[DFT-r2SCAN] Pb4Mg2Ge2SeS7 (Fmm2) (remark: doubtful: the cell and its end members may not have kept one structure): Pb2MgGeS4–Pb2MgGeSe4 mixing energy (Pmm2 endmembers as reference) = 3.139 meV per atom